InGa2PSb2 (space group I-4m2), constrained to the InGa2PAs2 lattice; GGA-PBEsol; mean distance to the nearest neighbour: 2.436 Å; mean distance from the Sb site to its 4 nearest neighbours: 2.566 Å